{"formula": "amorphous Al2O3 with 7.2 OH per nm²", "case": "reaction O-H* + SiH4 → O-SiH3* + H2, 1.11 nm² cell", "xc": "HSE06-D3(BJ)//r²SCAN+rVV10", "remark": "r2SCAN+rVV10 missed its lab check on barriers; a higher saddle may lie on the way; an unconfirmed saddle; one patch of a glass that a learned potential made; other bonds change too; the slab has a lower form", "TS energy relative to separated reactants [eV]": 0.38}
{"formula": "the gas-phase dissociation FeH(CO)4 → FeH(CO)3 + CO", "xc": "r²SCAN-D4//ωB97X-D3(BJ)", "remark": "not checked against measurements", "0 K bond dissociation energy [eV]": 1.67}
{"formula": "CuAu-ordered GaAlAs2", "sg": "P-4m2", "case": "Cr on Ga's site, an ordered alloy, in the growth that favours it most, with chemical potentials relative to the elements of -0.75 eV for Cr and -0.86 eV for Ga", "xc": "r²SCAN with HSE06 band edges", "remark": "not checked against measurements", "formation energy in the +1 charge state with the Fermi level at the valence band maximum [eV]": 1.03, "formation energy in the 0 charge state with the Fermi level at the valence band maximum [eV]": 1.47, "formation energy in the -1 charge state with the Fermi level at the valence band maximum [eV]": 2.47, "formation energy in the -2 charge state with the Fermi level at the valence band maximum [eV]": 4.20, "defect formation energy at mid-gap [eV]": 1.47}
{"formula": "a-InGaZnO (In:Ga:Zn = 1:3:2)", "case": "O atom (bonded to 2 Ga and 1 Zn; 3.69 Å from the defect) at an O vacancy holding two H (charge 0; as two H on metals; the missing O was bonded to 1 Ga and 3 Zn; nearest metals Ga at 1.8 Å, Zn at 2.0 Å, Zn at 2.2 Å, Zn at 2.2 Å and Ga at 3.0 Å)", "xc": "r2SCAN", "remark": "such values missed their lab check; a learned potential made the glass", "¹⁷O quadrupolar coupling constant C_Q [MHz]": 4.71, "EFG asymmetry parameter η": 0.73}
{"formula": "p(2×1)-O/Mo(110) (0.5 ML, threefold hollow)", "case": "F atom (bonded to W, and to Mo of the surface; one of 2 alike) of intact adsorbed WF6, coverage 0.89 × 10¹⁴ cm⁻²", "xc": "r²SCAN+rVV10", "fluorine–tungsten bond length [Å]": 2.08, "bond length between adsorbate F and surface Mo [Å]": 2.17, "height relative to the topmost heavy atom of the surface before adsorption [Å]": 1.0}
{"formula": "SiHCH3* on Si-terminated Mo3Si(110)", "xc": "RPBE//rev-vdW-DF2", "remark": "the same calculation in rev-vdW-DF2 missed its lab check; some starts fell apart, so it may be short-lived", "formation energy E_f with respect to gaseous CH4, SiH4 and H2 [eV]": -0.32}
{"formula": "bixbyite In2O3", "sg": "Ia-3", "case": "Ge on In's site next to interstitial F, charge 0, on the In site with 6 O at 2.18 Å, atom: Ge with 6 O at 1.84 to 1.98 Å, part of the defect", "xc": "HSE06 ΔSCF on r²SCAN geometries", "remark": "such values missed their lab check", "Ge 2p core-level binding energy shift relative to substitutional Ge on the In site in charge state +1 [eV]": -0.46}
{"formula": "SiBr3CH3 on tetragonal MoSi2(112) with Si termination", "xc": "rev-vdW-DF2", "ΔZPVE on adsorption [eV]": 0.01, "net adsorbate charge (Bader partitioning of the electron density) [e]": -0.01, "adsorption-induced work function shift Δφ for a surface area of 1.24 nm² per adsorbate [eV]": -0.13, "highest harmonic vibrational frequency of the adsorbate [cm-1]": 3035}
{"formula": "CH3CH(CH3)CH3/Al3Sc(111) with mixed Al/Sc termination", "xc": "optB88-vdW//rev-vdW-DF2", "remark": "the same calculation in rev-vdW-DF2 missed its lab check on binding energies", "harmonic-oscillator adsorption free energy at 10 Pa, 200 °C [eV]": 0.57, "harmonic-oscillator adsorption free energy at 10 Pa, 300 °C [eV]": 0.79, "harmonic-oscillator adsorption free energy at 10 Pa, 400 °C [eV]": 1.00}
{"formula": "gaseous RhH2(Me-amd)(CO)2", "case": "Me-amd: N,N'-dimethylacetamidinate", "xc": "ωB97X-D3(BJ)", "net dipole moment [D]": 2.48}
{"formula": "gaseous BMe(NH2)", "case": "name: amido(methyl)boron", "xc": "ωB97M-V//ωB97X-D3(BJ)", "remark": "not checked against measurements", "first vertical ionization energy [eV]": 7.29, "IE_ad [eV]": 5.92}
{"formula": "cubic AsB", "sg": "F-43m, No. 216", "case": "copper dopant on a boron site, charge -2, defect conc. 1E20 cm-3, w/o free-carrier scattering", "xc": "r²SCAN + T-matrix and Boltzmann transport", "remark": "this method missed its lab check on dopants that give free carriers", "lattice thermal conductivity κL at 300 K in the mass-only approximation for defect scattering [W/m-K]": 274, "lattice thermal conductivity at 300 K with defect scattering from force-constant changes only [W/m-K]": 199}
{"formula": "adsorbate-free Si(001)-(2×1) with one As atom immediately below the reaction site", "case": "reaction GeH4(g) → GeH3* + H* (dissociative adsorption) at the two atoms of one dimer (bare Si and bare Si), 2.36 nm² surface cell", "xc": "transition-state theory on HSE06-D3(BJ)//r²SCAN+rVV10", "remark": "r2SCAN+rVV10 missed its lab check on barriers; its electronic state is in doubt", "log10 of the gas-surface reaction rate in s⁻¹ per free site at a reactant gas pressure of 1 Torr and 400 °C": 2.7, "log10 of the gas-surface reaction rate in s⁻¹ per free site at a reactant gas pressure of 1 Torr and 600 °C": 2.8, "log10 of the gas-surface reaction rate in s⁻¹ per free site at a reactant gas pressure of 1 Torr and 800 °C": 2.9, "log10 of the gas-surface reaction rate in s⁻¹ per free site at a reactant gas pressure of 1 Torr and 1000 °C": 3.0, "log₁₀ of the first-order rate constant for reaction from the adsorbed state, in s⁻¹, at 400 °C": 8.9, "log₁₀ of the first-order rate constant for reaction from the adsorbed state, in s⁻¹, at 600 °C": 9.7}
{"formula": "InGaZnO4 (R3m) with Sb on 6.25% of the Zn sites (7.7×10²⁰ cm⁻³)", "case": "crystal with Ga and Zn in separate layers, periodic array of neutral dopants, at the undoped r2SCAN lattice, site symmetry m, no spin-orbit coupling", "xc": "LAK on r²SCAN geometries", "remark": "not checked against measurements", "calculated mean energy of the Sb s level in the gap (above the valence band edge) [eV]": 1.36, "calculated bottom of the Sb s level in the gap (above the valence band edge) [eV]": 1.16, "calculated top of the Sb s level in the gap (above the valence band edge) [eV]": 1.40, "filling of the Sb s level in the gap [%]": 100, "share on Sb of the Sb s level in the gap [%]": 30}
{"formula": "HfO2(-111) (monoclinic, hydroxylated, terminal OH 2.3/nm², bridging OH 2.3/nm²)", "case": "band of the bend of OH bonded to two Hf (the lower in wavenumber of 2 such; 3 modes per cell), cell area 1.3 nm²", "xc": "rev-vdW-DF2", "remark": "not checked against measurements", "per-cell infrared absorption intensity for light polarized normal to the surface [km/mol]": 93}
{"formula": "a-In-Ga-O (cation ratio In:Ga = 1:2)", "case": "O atom (bonded to 2 In and 1 Ga; 3.00 Å from the defect) at interstitial H (charge -1; as a hydroxyl; nearest metals In at 2.4 Å, In at 2.7 Å, In at 2.7 Å, In at 2.8 Å and In at 3.0 Å)", "xc": "r2SCAN", "remark": "such values missed their lab check; a learned potential made the glass; it may ionize in a larger cell; metals trap two of the electrons, and in HSE06 such forms are almost never as stable as charge +1; includes a lasting rearrangement of the glass", "¹⁷O quadrupolar coupling constant C_Q [MHz]": 4.98, "EFG asymmetry parameter η": 0.67}
{"formula": "free-standing (001) slab of antipolar orthorhombic (Pbca) Hf0.5Zr0.5O2 with 5 cation layers", "case": "clean slab, Hf and Zr on alternating planes, indexed to a 10.0 × 5.2 × 5.1 Å bulk cell", "xc": "r²SCAN+rVV10", "remark": "not checked against measurements; the k-mesh can miss a band edge", "ionization energy averaged over both surfaces [eV]": 7.06, "electron affinity averaged over both surfaces [eV]": 3.09, "calculated band gap Eg (counting any surface states) [eV]": 4.0}
{"formula": "CH2CCC* → CHCCC* + H* on Ru(0001)", "xc": "harmonic transition-state theory on r²SCAN+rVV10//rev-vdW-DF2", "remark": "the same calculation in rev-vdW-DF2 missed its lab check on barriers", "200 °C forward rate constant, log10(k/s⁻¹)": 8.4, "300 °C forward rate constant, log10(k/s⁻¹)": 9.3, "400 °C forward rate constant, log10(k/s⁻¹)": 9.9, "log10 of the reverse rate coefficient in s⁻¹ per surface site at 300 °C, for unit coverages of the reacting species": 6.2}
{"formula": "amorphous Si3N4 with 4.3 NH2/nm² and 4.3 NH/nm² vs amorphous SiO2 with 4.1 OH/nm²", "case": "initial uptake of RuO4 with no inhibitor, under 10 Pa of precursor", "xc": "transition-state theory on rev-vdW-DF2//r²SCAN+rVV10 (no better than guessing on published processes)", "remark": "this method missed its lab check on sticking probabilities; first steps on ideal surfaces, not a film's selectivity; one patch of a glass that a learned potential made; the limits are for a further step that takes 1 s or no time; the slab has a lower form; this approach missed its lab check on selectivity", "lower bound of log10 of the Si3N4-to-SiO2 uptake-rate ratio at 150 °C": 2.7, "lower bound of log10 of the Si3N4-to-SiO2 uptake-rate ratio at 250 °C": 1.7, "lower bound of log10 of the Si3N4-to-SiO2 uptake-rate ratio at 350 °C": -0.5, "upper end of the estimated range of log10 of the Si3N4-to-SiO2 uptake rate ratio at 150 °C": 15.2, "upper end of the estimated range of log10 of the Si3N4-to-SiO2 uptake rate ratio at 250 °C": 14.1, "upper end of the estimated range of log10 of the Si3N4-to-SiO2 uptake rate ratio at 350 °C": 14.2}
{"formula": "clean (110) surface of tungsten", "case": "HfCl4 adsorbed on a full inhibitor layer of acetylacetone (enol) (bound by Hacac → C5H7O2* + ½ H2; 2.7 per nm²), 1.48 nm² supercell", "xc": "optB88-vdW//r²SCAN+rVV10", "remark": "not checked against measurements", "energy of molecular adsorption, with negative values meaning bound [eV]": -0.48}
{"formula": "shorted metal-insulator-metal capacitor with TiN(001) electrodes and a wurtzite Al0.67Sc0.33N(0001) dielectric", "case": "monodomain film with 8 cation planes and abrupt contacts, minority cation ordered in zigzag chains, mismatch taken up by straining the rocksalt TiN, contact at the head end of P", "xc": "r²SCAN+rVV10", "remark": "not checked against measurements; the electrode is strained by up to 5.6%", "interfacial Al–N contact density (Al in the film, N in the electrode) [per nm²]": 4.8, "closest Al(film)···N(electrode) contact [Å]": 1.96, "average Al(film)–N(electrode) contact distance [Å]": 1.99, "interfacial Sc–N contact density (Sc in the film, N in the electrode) [per nm²]": 3.6, "closest Sc(film)···N(electrode) contact [Å]": 2.17, "average Sc(film)–N(electrode) contact distance [Å]": 2.32}
{"formula": "α-quartz O2Si", "case": "gold dopant on a silicon site, spin magnetic moments of 0 and 1 μB in charge states -1 and -2, respectively", "xc": "HSE06", "generalized coordinate change ΔQ, charge states -1/-2 [amu^½ Å]": 16.86, "ΔR_max between charge states -1 and -2 [Å]": 1.47}
{"formula": "gas-phase negative ion formation via e⁻ + CH2Cl → CHCl⁻ + H", "xc": "PBE0-D3(BJ)//ωB97X-D3(BJ)", "remark": "not checked against measurements", "thermochemical threshold at 0 K [eV]": 3.15}
{"formula": "the gas-phase reaction MgCl → Mg + Cl", "xc": "ωB97M(2)//PBE0-D3(BJ)", "remark": "not checked against measurements", "BDE at 298 K [kJ mol⁻¹]": 310.5}